Computed values

[r2SCAN + Landauer transport] scandium at a Σ19 [1-10](116) symmetrical tilt grain boundary in body-centered cubic molybdenum, interstitial solute, 1.63×10¹⁴ atoms/cm² (remark: this method missed its lab check on pure metals' clean boundaries; may not be converged): solute-induced increase in specific grain boundary resistance = 0.052 fΩ m², area-specific resistance = 0.903 fΩ m², average probability of electron reflection = 52.7 %, G/A (Landauer) = 0.5835 ×10¹⁵ S/m²
[LAK + Landauer transport] Mo substituting for Al at the Σ3 (111)[1-10] symmetric tilt grain boundary in CsCl-type RuAl, solute coverage 3.24 atoms/nm² (remark: the same calculation in r2SCAN missed its lab check on pure metals' clean boundaries; the solute hardly binds there; the solute's site lies off the boundary plane; the functionals differ widely on the added resistance; may not be converged): solute-induced increase in specific grain boundary resistance = 0.1 fΩ m², area-specific resistance = 1.63 fΩ m², average probability of electron reflection = 69.3 %, G/A (Landauer) = 0.4260 ×10¹⁵ S/m²
[r2SCAN + Landauer transport] substitutional Mg on Sc sites at the Σ5 (310)[001] STGB in L1₂ Al3Sc, solute coverage 0.95 atoms/nm² (remark: this method missed its lab check on pure metals' clean boundaries; may not be converged): solute-induced increase in specific grain boundary resistance = -0.040 fΩ m², area-specific resistance = 1.75 fΩ m², average probability of electron reflection = 50.4 %, G/A (Landauer) = 0.2874 ×10¹⁵ S/m²
[PBEsol + SOC + Landauer transport] boron at a Σ5 (001) twist grain boundary in face-centered cubic iridium, interstitial solute, 2.71×10¹⁴ atoms/cm² (remark: the same calculation in r2SCAN missed its lab check on pure metals' clean boundaries; may not be converged): solute-induced increase in specific grain boundary resistance = 0.029 fΩ m², area-specific resistance = 0.641 fΩ m², average probability of electron reflection = 55.2 %, G/A (Landauer) = 0.8614 ×10¹⁵ S/m²
[r2SCAN + Landauer transport] Co substituting for Ni at the Σ5 (210)[001] symmetric tilt grain boundary in CsCl-type NiAl, 1.36 solute atoms per nm² (remark: this method missed its lab check on pure metals' clean boundaries; the solute hardly binds there; the solute's site lies off the boundary plane; what a magnetic solute adds depends strongly on the functional; the functionals differ on the solute's moment; may not be converged): solute-induced increase in specific grain boundary resistance = 0.083 fΩ m², area-specific resistance = 0.900 fΩ m², average probability of electron reflection = 47.8 %, G/A (Landauer) = 0.5311 ×10¹⁵ S/m²
[PBEsol + Landauer transport] Si at the Σ = 9 (114)[1-10] symmetric tilt grain boundary in fcc Cu, occupying Cu lattice sites, 3.69 solutes per nm² (remark: the same calculation in r2SCAN missed its lab check on pure metals' clean boundaries; a lower structure may exist; may not be converged): solute-induced increase in specific grain boundary resistance = 0.154 fΩ m², area-specific resistance = 0.271 fΩ m², average probability of electron reflection = 23.6 %, G/A (Landauer) = 0.8680 ×10¹⁵ S/m²
[LAK + Landauer transport] Zn substituting for Al at the (112)[1-10] symmetric tilt grain boundary in θ-CuAl2, 1.21 solute atoms per nm² (remark: the same calculation in r2SCAN missed its lab check on pure metals' clean boundaries; may include another fault beside the boundary; a lower structure may exist; may not be converged): solute-induced increase in specific grain boundary resistance = -0.009 fΩ m², area-specific resistance = 0.604 fΩ m², average probability of electron reflection = 37.0 %, G/A (Landauer) = 0.6132 ×10¹⁵ S/m²
[r2SCAN + Landauer transport] Ti at the Σ3(111)[1-10] symmetric tilt CTB of fcc Al, occupying Al lattice sites, 7.24 solutes per nm² (remark: this method missed its lab check on pure metals' clean boundaries; the solute hardly binds there; the solute's site lies off the boundary plane; may not be converged): solute-induced increase in specific grain boundary resistance = 0.717 fΩ m², area-specific resistance = 0.852 fΩ m², average probability of electron reflection = 54.4 %, G/A (Landauer) = 0.6379 ×10¹⁵ S/m²
[LAK + Landauer transport] S replacing Si at the (101) twin boundary of C54-type TiSi2, 2.49 solute atoms per square nanometre, a-axis shortest, c-axis longest (remark: the same calculation in r2SCAN missed its lab check on pure metals' clean boundaries; the solute hardly binds there; the solute's site lies off the boundary plane; may not be converged): solute-induced increase in specific grain boundary resistance = 0.414 fΩ m², area-specific resistance = 1.38 fΩ m², average probability of electron reflection = 47.1 %, G/A (Landauer) = 0.3418 ×10¹⁵ S/m²
[PBEsol + SOC + Landauer transport] Ti at the Σ9 (114)[1-10] symmetric tilt grain boundary in bcc W, substituting for W, 2.35 solute atoms per nm² (remark: the same calculation in r2SCAN missed its lab check on pure metals' clean boundaries; may not be converged): solute-induced increase in specific grain boundary resistance = -0.080 fΩ m², area-specific resistance = 1.51 fΩ m², average probability of electron reflection = 55.0 %, G/A (Landauer) = 0.3635 ×10¹⁵ S/m²
[LAK + Landauer transport] Sn-decorated Σ11 (113)[1-10] STGB of FCC Rh, occupying Rh lattice sites, 2.78 solutes per nm² (remark: the same calculation in r2SCAN missed its lab check on pure metals' clean boundaries; may not be converged): solute-induced increase in specific grain boundary resistance = 0.198 fΩ m², area-specific resistance = 0.384 fΩ m², average probability of electron reflection = 47.8 %, G/A (Landauer) = 1.245 ×10¹⁵ S/m²